Crystal  Space group  Case  Theory  Remark  Result
ZnInScSe3  #63  -  PBEsol  -  mean atomic volume 23.4 Å³/atom
Nb5HfC3N3  #156  -  PBEsol  -  C33 608.9 GPa; C44 153.7 GPa; ν_H 0.256; speed of sound (longitudinal, polycrystalline) 7.755 km/s; transverse wave speed c_T in a polycrystalline solid 4.444 km/s; elastic-constant Debye temperature T_D 662.9 K
Li2CdSiSeS2Te  P1  -  r2SCAN  -  mean atomic volume 23.6 Å³/atom
RhSrLiF6  #149  -  r2SCAN  doubtful  conduction-band effective mass 6.39 m_0
WTiN  #74  -  PBEsol  -  mean atomic volume 11.8 Å³/atom
BiAsSe3  #160  at 2 GPa  r²SCAN+D3(BJ)  -  lowest zone-center optical phonon frequency (negative if imaginary) 44.28 1/cm
VSi  #62  constrained to the TiSi lattice  r²SCAN+rVV10  -  D(E) averaged from about 0.2 eV below to about 0.2 eV above E_F 0.857 states/eV per atom
PtNO2F6  #65  at 6 GPa  BLYP+SOC  -  computed bandgap energy 0.00 eV
SnGe7  Pmm2  -  r2SCAN  -  mean atomic volume 24.3 Å³/atom
WTaSe3S  #6  under biaxial strain of -1.5% in the (001) plane  rVV10  doubtful: the cells may differ in a second way, such as a distortion that only some of them made, so their differences needn't come from the stated change  D(E) averaged from about 0.2 eV below to about 0.2 eV above E_F 0.602 states/eV per atom
Zn2Be2STe3  #25  -  PBEsol  -  transverse wave speed c_T in a polycrystalline solid 2.520 km/s; elastic-constant Debye temperature T_D 295.0 K
Ge5Si  #156  under uniaxial strain of +1.6% in the [0001] direction  GFN1-xTB (tight binding)  -  strain-induced change in total energy 2.029 meV per atom; σ_uniaxial (tensile > 0) 1.666 GPa
WPb2CaO6  #12  -  DD-r²SCANH  -  computed bandgap energy 3.55 eV
Ga2Pt2ScCa  #164  constrained to the SrScPt2Ga2 lattice  HSE06  -  computed bandgap energy 0.00 eV
Be2CuAlTe4  I-42m  at 4.5 GPa  PET-OMat-S (machine-learned potential)  -  lowest zone-center optical phonon frequency (negative if imaginary) 66.12 1/cm
Pb3SrS4  #221  -  LDA (VWN)  doubtful: the gap is so narrow that the bands may be inverted  conduction-band effective mass 0.12 m_0
Cu4IrNb  #216  -  HSE06  doubtful: it includes the strain energy of another functional's geometry  formation energy -0.12 eV/atom
VCsSSe2  #2  -  MACE-MPA-0 (machine-learned potential)  -  formation energy -0.93 eV/atom
MoN2  P63/mmc  -1.2% uniaxial strain along [11-20]  r2SCAN  without LO-TO splitting  ω_max(Γ) 1131 1/cm
AuPdRhLa  #47  -  LDA  -  mean atomic volume 17.9 Å³/atom
Al2GaP2As  #156  at 1.5 GPa  HSE06  -  computed minimum vertical band gap 2.626 eV
SnPdBaSi2  #107  -  WC  -  formation energy -0.55 eV/atom
Cs3BrI2  #164  -  SCAN  doubtful: it includes the strain energy of another functional's geometry  formation energy -1.96 eV/atom
Ir4Cu3  R3  -  PBEsol  -  bulk modulus B 279 GPa
Nb3Ta2Ti  #123  constrained to the TiTa2Mo3 lattice  r²SCAN+SOC  -  D(E) averaged from about 0.2 eV below to about 0.2 eV above E_F 1.433 states/eV per atom
MgAs2O6  #12  -  optB88-vdW  -  mean atomic volume 12.4 Å³/atom
Ir7In  Fm-3m  -  PBEsol  -  bulk modulus B 335 GPa
ScIn4N5  I-4m2  -  PBEsol  without LO-TO splitting  ω_max(Γ) 610 1/cm
HfTa2Nb2  C2/m  -  HSE06  -  computed bandgap energy 0.00 eV
Al2S2Se  #44  constrained to the Ga2S2Se lattice  r2SCAN  -  computed minimum vertical band gap 1.665 eV
Pt2CaGe2  #139  -  PBEsol  -  ρλ product along [001] 13.72 10⁻¹⁶ Ω m²
gallium niobate (GaNbO4)  #82  -  r²SCAN+rVV10  doubtful  hole eff. mass (directional harmonic avg.) 4.837 m_0